First-principles data

* 4H-silicon carbide, substitutional tantalum impurity at the silicon site, defects of charge +1 on quasi-cubic Si sites of the 4H lattice, mean over crystal directions, ignoring scattering by free carriers: PBEsol (partly with r2SCAN force constants) + T-matrix and Boltzmann transport (remark: the same calculation in r2SCAN missed its lab check on dopants that give free carriers; the defect's scattering is probably a little low; from a small supercell, whose images affect the defect strongly) defect density required to reduce the lattice thermal conductivity by 10% at room temperature 7.2e+17 cm⁻³, defect density required to reduce the lattice thermal conductivity by 50% at room temperature 2.5e+19 cm⁻³
* cubic diamond (carbon), molybdenum interstitial, electrically neutral: r2SCAN + T-matrix and Boltzmann transport (remark: this method missed its lab check) defect density required to reduce the lattice thermal conductivity by 10% at room temperature 8.8e+17 cm⁻³, defect density required to reduce the lattice thermal conductivity by 50% at room temperature 1.3e+19 cm⁻³
* alpha-aluminum oxide [R-3c, no. 167], iron interstitial, direction-averaged, defect charge +2, carrier-phonon scattering not included: r2SCAN + T-matrix and Boltzmann transport (remark: this method missed its lab check on dopants that give free carriers; the defect's scattering is probably a little low) defect density required to reduce the lattice thermal conductivity by 10% at room temperature 3.7e+19 cm⁻³, defect density required to reduce the lattice thermal conductivity by 50% at room temperature 6e+20 cm⁻³